Within r2SCAN, YW4O12 in I4/mmm is found to have a unit-cell edge length a of 7.653 angstrom and a unit-cell edge length c of 7.477 angstrom.
Rb2AsOF5 in I4mm was studied in LDA (remark: doubtful), where its direction-averaged hole mass m_h (harmonic mean) equals 2.681 m₀.
A neutral Al_C center (next to 6 W) in AlWNbC in P-3m1, No. 164 (32-atom simulation cell) was studied in MS1, where its DOS within ~0.4 eV of E_F equals 0.383 states/eV per atom.
A Sb_Sn center (site 1 of 3) in Sn3Si5Ge8 in Pm, No. 6 (site fraction 1/6) was studied in r2SCAN, where its unit-cell edge length a equals 7.062 angstrom, its b equals 4.072 angstrom, its unit-cell edge length c equals 13.58 angstrom, its average distance from the impurity site to the 4 nearest atoms equals 2.657 angstrom and its relative change in mean atomic volume equals 0.423 %.
A Mg_Zr center (site 1 of 4) in Zr5Te6 in P-3m1, No. 164 (site fraction 1/15) was studied in r2SCAN, where its DOS within ~0.4 eV of E_F equals 0.635 states/eV per atom.
Within r2SCAN, the (110) surface of Sn3Te in P4/mmm (12.3 Å film) is found to have a surface energy of 0.31 J/m².
A neutral O_i center in Rh8Ir in I4/mmm, No. 139 (27-atom supercell, Ir-rich conditions) was studied in vdW-DF-cx (remark: doubtful: it includes the strain energy of another functional's geometry), where its ΔE_f equals 1.55 eV.
Ni substituting for Ti (site 1 of 2) in BaTiO3 in C2221 (1 in 6) was studied in PBE0, where its computed maximum gap around the Fermi energy equals 3.104 eV and its computed energy separation between the highest filled and lowest empty states equals 3.104 eV. Measurements on undoped BaTiO3 (P4mm) find a band gap of 3.4 eV.